Simulation summary

Formula; Space group; Theory; Density [g/cm³]; Energy above competing phases [meV/atom]; Cohesive energy [eV/atom]
Li7N2Cl; R3m; r2SCAN; 1.64; 53; 2.92